## cubic Si (No. 227), Si PKA, [1 0.47 0.85] recoil in a 144-atom cell at 0 K, 4-fold Si coordination, launched 16° from the vector to a bonded neighbour, initial line of flight passing 0.7 Å from the Si atom 2.3 Å ahead
r2SCAN molecular dynamics results
remark: not checked against measurements; may be too low, as the damage wasn't relaxed
threshold displacement energy (for any lasting damage): 13.7 eV
threshold displacement energy (for a Frenkel pair, not necessarily of the struck atom): 13.7 eV

## epitaxial Al film lattice-matched in plane to bare W-terminated WC(0001)
r2SCAN+rVV10 results
remark: this method missed its lab check on wetting
energy per atom to add monolayer 1 from the unstrained bulk metal (negative if it wets): -0.81 eV
energy per atom to add monolayer 2 from the unstrained bulk metal: -0.27 eV
energy per atom to add monolayer 3 from the unstrained bulk metal: -0.01 eV
change in surface energy from the first monolayer, against the bulk metal: -1.77 J/m²
binding energy per atom of the first monolayer against free atoms (positive if bound): 4.55 eV